| crystal | space group | theory | relative increase in electrical resistivity with temperature at 300 K [% per K] | resistivity ρ at T = 77 K [uOhm cm] | 8 nm wire resistivity at 300 K along the best of three axes [uOhm cm] | electronic mean free path λ at T = 300 K weighted by contribution to the current [nm] | Drude relaxation time at 300 K [fs] | electronic thermal conductivity from the Wiedemann–Franz law at 300 K [W/m-K] |
|---|---|---|---|---|---|---|---|---|
| B2 CaPd | - | DFT-r2SCAN | 0.35 | 1.5 | 19 | 24 | 29 | 100 |
| Nb4Mo3Ru | Pmmm | DFT-r2SCAN | 0.38 | 1.0 | 19 | 13 | 16 | 84 |
| tetragonal HfGeTe | P4/nmm | DFT-r2SCAN | 0.37 | 2.4 | 34 | 18 | 22 | 45 |
| Nb₂SnC MAX phase | - | PBEsol + SOC | 0.40 | 1.9 | 21 | 7.6 | 11 | 49 |